Simulation summary

Q: What does r2SCAN+rVV10 give for AsS<sub>4</sub>Tl<sub>3</sub> (#62)?
A: The nearest neighbours (As–S) is 2.17 Å and the nearest neighbours (Tl–S) is 3.05 Å.

Task: estimate the r2SCAN+U result for Ba3Ce2O5F2 (I4/mmm).
Answer: nearest neighbours (Ce–O) 2.28 Å, nearest neighbours (Ba–F) 2.59 Å and nearest neighbours (Ba–O) 2.73 Å

Task: estimate the r2SCAN+U+rVV10 result for Mn(SO4)(OH)·2H2O (P21/c).
Answer: nearest neighbours (H–O) 0.98 Å, nearest neighbours (S–O) 1.46 Å and nearest neighbours (Mn–O) 1.91 Å

Task: estimate the DFT-r2SCAN result for N<sub>7</sub>P<sub>4</sub>Tl (#31).
Answer: nearest neighbours (P–N) 1.58 Å and nearest neighbours (Tl–N) 2.86 Å

Task: estimate the DFT-r2SCAN result for CuIrSi<sub>2</sub>Y (#119).
Answer: nearest neighbours (Si–Si) 2.38 Å, nearest neighbours (Cu–Si) 2.39 Å, nearest neighbours (Ir–Si) 2.39 Å and nearest neighbours (Y–Si) 3.09 Å

Task: estimate the DFT-r2SCAN result for AlPd<sub>2</sub>Zr<sub>2</sub> (#15).
Answer: nearest neighbours (Pd–Al) 2.56 Å and nearest neighbours (Zr–Pd) 2.81 Å

Task: estimate the DFT-r2SCAN result for Ga<sub>2</sub>Ir<sub>2</sub>Sr (#129).
Answer: nearest neighbours (Ir–Ga) 2.50 Å and nearest neighbours (Sr–Ir) 3.28 Å

Task: estimate the r2SCAN+rVV10 result for MgCl<sub>2</sub>·4H<sub>2</sub>O (#60).
Answer: nearest neighbours (O–H) 0.97 Å, nearest neighbours (Mg–O) 2.04 Å and nearest neighbours (H–Cl) 2.18 Å

Task: estimate the r2SCAN+U+rVV10 result for Co<sub>2</sub>I<sub>8</sub>Pu (#2).
Answer: nearest neighbours (Co–I) 2.52 Å and nearest neighbours (Pu–I) 3.02 Å

Q: What does DFT-r2SCAN give for Mg2InSn (P4/mmm)?
A: The nearest neighbours (Mg–In) is 3.16 Å and the nearest neighbours (Mg–Sn) is 3.16 Å.

Task: estimate the DFT-r2SCAN result for Ce<sub>3</sub>Ni<sub>2</sub>Si<sub>4</sub> (#12).
Answer: nearest neighbours (Ni–Si) 2.26 Å, nearest neighbours (Ce–Si) 3.06 Å and nearest neighbours (Ce–Ni) 3.07 Å

Task: estimate the DFT-r2SCAN result for BaCuPt<sub>2</sub> (#166).
Answer: nearest neighbours (Pt–Cu) 2.60 Å and nearest neighbours (Ba–Pt) 3.00 Å

Task: estimate the DFT-r2SCAN result for NbPdB (Cmcm).
Answer: nearest neighbours (B–B) 1.78 Å, nearest neighbours (Pd–B) 2.38 Å and nearest neighbours (Nb–B) 2.41 Å

Task: estimate the r2SCAN+rVV10 result for Al<sub>2</sub>Br<sub>8</sub>LiTl (#147).
Answer: nearest neighbours (Al–Br) 2.30 Å, nearest neighbours (Li–Br) 2.72 Å and nearest neighbours (Tl–Br) 3.73 Å

Task: estimate the r2SCAN+rVV10 result for Na2Tb2ZrSe6 (C2/m).
Answer: nearest neighbours (Zr–Se) 2.71 Å, nearest neighbours (Tb–Se) 2.85 Å and nearest neighbours (Na–Se) 2.96 Å

Task: estimate the DFT-r2SCAN result for BaNNbO<sub>2</sub> (#123).
Answer: nearest neighbours (Nb–N) 2.05 Å, nearest neighbours (Nb–O) 2.06 Å and nearest neighbours (Ba–O) 2.90 Å